DFT results

formula  space group  functional  result
C₁₈H₂₀CuN₆O₈  P1̄, #2  r²SCAN+rVV10  ∂Eg/∂p -112 meV/GPa; calculated band gap volume deformation potential 1.88 eV; calculated direct band gap deformation potential ∂Eg,dir/∂ln V 1.85 eV; K 16.8 GPa
strontium silver selenide (SrAg₂Se₂)  P3̄m1, #164  r²SCAN+rVV10  ∂Eg/∂p 24.6 meV/GPa; calculated band gap volume deformation potential -1.38 eV; calculated direct band gap deformation potential ∂Eg,dir/∂ln V -1.38 eV; K 56.1 GPa
CuAlGe₂S₆  C2/c, #15  r2SCAN  ∂Eg/∂p 63.6 meV/GPa; calculated band gap volume deformation potential -1.61 eV; K 25.3 GPa
Ag3NbSe2S2  Cmm2  r²SCAN+rVV10  ∂Eg/∂p -12.0 meV/GPa; calculated band gap volume deformation potential 0.31 eV; calculated direct band gap deformation potential ∂Eg,dir/∂ln V 0.28 eV; K 25.9 GPa
barium strontium arsenide (Ba₂Sr₃As₄)  P2₁/c, #14  r²SCAN+rVV10  ∂Eg/∂p -32.7 meV/GPa; calculated band gap volume deformation potential 1.32 eV; calculated direct band gap deformation potential ∂Eg,dir/∂ln V 1.43 eV; K 40.3 GPa
V₂SiO₄  Fd3̄m, #227  r²SCAN+U  ∂Eg/∂p -10.9 meV/GPa; calculated band gap volume deformation potential 2.23 eV; calculated direct band gap deformation potential ∂Eg,dir/∂ln V 2.23 eV; relative change in magnetic moment per unit volumetric strain, (dM/M)/(dV/V) 0.28; K 204 GPa
cadmium zinc sulfide (CdZn₄S₅)  P3m1, #156  r2SCAN  ∂Eg/∂p 20.8 meV/GPa; calculated band gap volume deformation potential -1.51 eV; calculated direct band gap deformation potential ∂Eg,dir/∂ln V -1.51 eV; K 72.8 GPa
LiBC  P6₃/mmc, #194  r2SCAN  ∂Eg/∂p -2.2 meV/GPa; calculated band gap volume deformation potential 0.28 eV; calculated direct band gap deformation potential ∂Eg,dir/∂ln V -0.60 eV; K 129 GPa
SrCu(TeO3)2  C2/c  r2SCAN  ∂Eg/∂p -3.5 meV/GPa; calculated band gap volume deformation potential 0.16 eV; calculated direct band gap deformation potential ∂Eg,dir/∂ln V 0.18 eV; relative change in magnetic moment per unit volumetric strain, (dM/M)/(dV/V) -0.07; K 45.5 GPa
FeAs3O9  Cc  r²SCAN+U  ∂Eg/∂p 12.8 meV/GPa; calculated band gap volume deformation potential -0.59 eV; calculated direct band gap deformation potential ∂Eg,dir/∂ln V -0.75 eV; relative change in magnetic moment per unit volumetric strain, (dM/M)/(dV/V) -0.01; K 46.3 GPa
calcium tantalum oxide (CaTa₂O₆)  C2/m, #12  r2SCAN  ∂Eg/∂p 3.3 meV/GPa; calculated band gap volume deformation potential -0.34 eV; calculated direct band gap deformation potential ∂Eg,dir/∂ln V -0.34 eV; K 103 GPa
AgInTeSe  I2₁2₁2₁, #24  r²SCAN+rVV10  ∂Eg/∂p 32.9 meV/GPa; calculated band gap volume deformation potential -1.58 eV; calculated direct band gap deformation potential ∂Eg,dir/∂ln V -1.58 eV; K 48.1 GPa